Computed values

EAM (force field) run on CoNiCu2 (No. 119) finished: isotropic shear modulus μ (Hill approximation) = 68.02 GPa, modulus of elasticity (Hill average) = 176.6 GPa, stiffness matrix element C11 = 194.3 GPa, stiffness matrix element C12 = 119.8 GPa, stiffness matrix element C13 = 121.7 GPa, stiffness matrix element C33 = 196.2 GPa